Calculated properties

According to optB88-vdW//r²SCAN+rVV10, the reaction Si2Cl6 → Si(SiCl3)Cl2* + Cl* at a full inhibitor layer of aniline (bound by aniline → C6H6N* + ½ H2; 4.5 per nm²), less one molecule per cell, on clean TiN(100) surface (surface cell area 1.78 nm²) (remark: not checked against measurements) has a reaction energy with the products still adsorbed, referenced to the separated reactants of -1.66 eV.
At the transition-state theory on optB88-vdW//r²SCAN+rVV10 level, the reaction C4H9S* + H* → BuSH at a full inhibitor layer of butanethiol (bound by BuSH + OH* → C4H9S* + H2O; 3.8 per nm²) on monoclinic HfO2(-111) hydroxylated to 2.3 OH/nm² at terminal sites and 2.3 OH/nm² at bridging sites (surface cell area 1.31 nm²) (remark: r2SCAN+rVV10 missed its lab check on layers' densities and losses) shows an Ea for desorption of the gaseous product (Arrhenius, 250 °C) of 1.30 eV and a log10(k_des/s⁻¹) of the gaseous product at 250 °C of 5.4.
According to rev-vdW-DF2//r²SCAN+rVV10, the reaction MoCl5 → MoCl4* + Cl* (opening one of the surface's Si-Si bonds) on Si(110), with one H on each top Si atom (1.25 nm² cell) (remark: not checked against measurements; other bonds change too) has a reaction energy with the products still adsorbed, referenced to the separated reactants of 0.08 eV.
At the rev-vdW-DF2//r²SCAN+rVV10 level, the reaction MoCl5 → MoCl4* + Cl* at a full inhibitor layer of FC6H4NH2 (bound by FC6H4NH2 + OH* → C6H5NF* + H2O; 3.6 per nm²) on amorphous Al2O3 with 7.2 OH per nm² (1.11 nm² cell) (remark: not checked against measurements; an unconfirmed saddle; one patch of a glass that a learned potential made; the adsorbed precursor is ionized, so this holds only at about one per cell; the slab has a lower form) shows an activation energy from the adsorbed state of 1.28 eV.
According to transition-state theory on optB88-vdW//r²SCAN+rVV10, the reaction O-H* + Ir(MeCp)(chd) → O-Ir(chd)* + MeCpH (Ir(MeCp)(chd) = (1,3-cyclohexadiene)(methylcyclopentadienyl)iridium) on methylated amorphous SiO2 with 2.8 Si-CH3/nm² and 1.4 OH/nm² (model of SiOCH) (1.45 nm² supercell, gas pressure 10 Pa) (remark: r2SCAN+rVV10 missed its lab check on sticking probabilities; one patch of a glass that a learned potential made; the slab may have a lower form) has a log10 of the net rate per site in s⁻¹ at 150 °C, ignoring competing reactions of -8.1, a log10 of the net rate per site in s⁻¹ at 250 °C, ignoring competing reactions of -5.9, a log10 of the net rate per site in s⁻¹ at 350 °C, ignoring competing reactions of -4.6 and a log10 of the net rate per site in s⁻¹ at 450 °C, ignoring competing reactions of -3.9.
At the r²SCAN+rVV10 level, the reaction C6H6N* + H* → aniline at a full inhibitor layer of aniline (bound by aniline + OH* → C6H6N* + H2O; 3.3 per nm²) on OH-terminated hexagonal La2O3(0001) at a coverage of 10.0 OH nm⁻² (surface cell area 1.20 nm²) (remark: the slab has a lower form; the surface has many forms, and lower ones may exist) shows a ΔE_ZPE‡ of -0.10 eV.
At the r²SCAN+rVV10 level, HfCl4 adsorbed on a full inhibitor layer of 1,2-ethanedithiol (bound by ethanedithiol → C2H5S2* + ½ H2; 6.1 per nm²), less one molecule per cell, on clean (111) surface of copper (surface cell area 1.48 nm²) (remark: not checked against measurements; the reference layer relaxed to a lower form) shows a ΔE_ads for the molecularly adsorbed state (negative = stable) of -1.25 eV.
At the r²SCAN+rVV10 level, the reaction O-H* + Hf(NEtMe)4 → O-Hf(NEtMe)3* + HNEtMe (Hf(NEtMe)4 = tetrakis(ethylmethylamido)hafnium) on disordered RuO2 layer on Ru(0001), with 3.8 OH per nm² (a model of ruthenium's native oxide) (surface cell area 1.57 nm²) (remark: this method missed its lab check on barriers; a lower path may exist; a structure isn't fully relaxed; one patch of a glass that a learned potential made) shows a saddle-point energy relative to the isolated reactants of -2.74 eV.
According to transition-state theory on rev-vdW-DF2//r²SCAN+rVV10, MoCl5 adsorbed on a full inhibitor layer of acetic acid (bound by AcOH + OH* → C2H3O2* + H2O; 3.4 per nm²), less one molecule per cell, on amorphous WO3 with 4.1 OH per nm² (a model of tungsten's native oxide) (1.46 nm² cell) (remark: not checked against measurements; one patch of a glass that a learned potential made; with estimated vibrations) has an Arrhenius parameter Ea of molecular desorption at 400 °C of 0.88 eV, a 250 °C rate constant for desorption as the intact molecule, as log10(k/s⁻¹) of 9.0, a 400 °C rate constant for desorption as the intact molecule, as log10(k/s⁻¹) of 10.9 and a 550 °C rate constant for desorption as the intact molecule, as log10(k/s⁻¹) of 12.1.
At the r²SCAN+rVV10 level, an inhibitor layer of butanethiol (bound by BuSH → C4H9S* + ½ H2) on clean (110) surface of tungsten (1.48 nm² surface unit cell, packing density 0.7 molecules/nm²) shows an average S-W bond length to the surface of 2.42 Å, a mean Bader charge of the largest adsorbed fragment of a molecule of -0.60 e and a change in the surface-normal dipole moment per cell compared with the uninhibited surface, positive if its positive end is on the vacuum side of 0.57 e Å.
At the transition-state theory on r²SCAN+rVV10 level, the reaction [C2H5O]* + Hf(NMe2)4 → NMe2* + [C2H5O]Hf(NMe2)3 (Hf(NMe2)4 = tetrakis(dimethylamido)hafnium) at a full inhibitor layer of ethanol (bound by EtOH → C2H5O* + H*; 5.1 per nm²) on clean C54-TiSi2(001) (1.57 nm² supercell, gas pressure 10 Pa) (remark: not checked against measurements; a surface atom is drawn up, over an unknown barrier; from a constrained structure, not a true saddle; includes a rearrangement of the surface; the slab has a lower form; the top may be a constrained point on the way into the layer; with estimated vibrations) shows a log10 of the net rate per site in s⁻¹ at 150 °C, ignoring competing reactions of -12.1, a log10 of the net rate per site in s⁻¹ at 250 °C, ignoring competing reactions of -11.1 and a log10 of the net rate per site in s⁻¹ at 350 °C, ignoring competing reactions of -10.5.
According to r²SCAN+rVV10, (tert-butyl)phosphine adsorbed on chlorine-passivated Si0.5Ge0.5(100)-(2×1) surface with a single Cl on every dimer atom (surface cell area 1.22 nm²) (remark: a lower, reacted state exists; one random arrangement of the alloy) has a minimum interatomic distance between P of the adsorbed molecule and Si of the substrate surface of 2.34 Å.